DFT results

Crystal, Space group, Case, Functional, Remark, Result
tetragonal AgInSe2, -, [110] axis strained uniaxially by -1.5%, DFT-PBEsol, -, E_strain 0.824 meV per atom; uniaxial stress σ (positive in tension) -0.639 GPa
Al1 In1 N4 Sc2, No. 166, [0001] axis strained uniaxially by -1%, DFT-PBEsol, -, E_strain 1.326 meV per atom; uniaxial stress σ (positive in tension) -3.846 GPa
open-framework Si (Si24), -, strained +1.12% in shear between [010] and [001], SevenNet-0 (machine-learned potential), -, E_strain 0.186 meV per atom; τ 0.242 GPa
Ba1 Mg1 O1 Po1, No. 186, "(0001)-plane biaxial strain: +3%, cell clamped out of plane", r²SCAN+D4, -, E_strain 15.86 meV per atom; average in-plane stress (tensile positive) 2.782 GPa
Cd2 Hg1 Mg2 Se1 Te4, No. 8, "biaxial ε∥ = -2%, (010) plane", PET-MAD-S 1.6+D3(BJ) (machine-learned potential), -, E_strain 4.942 meV per atom; average in-plane stress (tensile positive) -1.231 GPa
Ba2LaTaO6, R-3, +2.4% biaxial strain in the (10-10) plane, DFT-PBEsol, -, E_strain 5.278 meV per atom; average in-plane stress (tensile positive) 3.292 GPa
Al4 As2 P1 Sb1, No. 111, [110] axis strained uniaxially by +2.4%, PET-OMat-S (machine-learned potential), -, E_strain 3.863 meV per atom; uniaxial stress σ (positive in tension) 2.149 GPa
Cd1 S1 Se1 Zn1, No. 8, "biaxial ε∥ = +0.5%, (001) plane", DFT-PBEsol, -, E_strain 0.303 meV per atom; average in-plane stress (tensile positive) 0.412 GPa
Mg5 O6 Zn1, No. 164, "biaxial ε∥ = +2.25%, (0001) plane", DFT-PBEsol, -, E_strain 10.40 meV per atom; average in-plane stress (tensile positive) 7.891 GPa
hexagonal MoTe2, -, "under uniaxial strain of -1.5% in the [1-100] direction, other dimensions fixed", r²SCAN+rVV10, -, E_strain 2.439 meV per atom; uniaxial stress σ (positive in tension) -2.042 GPa
Ca1 Cr1 Mn1 P2, No. 119, "biaxial ε∥ = -1.5%, (100) plane", DFT-r2SCAN, doubtful, E_strain 2.990 meV per atom; average in-plane stress (tensile positive) -1.880 GPa
Br1 I3 Mg2, No. 6, [010] axis strained uniaxially by -3%, DFT (LDA), -, E_strain 4.479 meV per atom; uniaxial stress σ (positive in tension) -1.620 GPa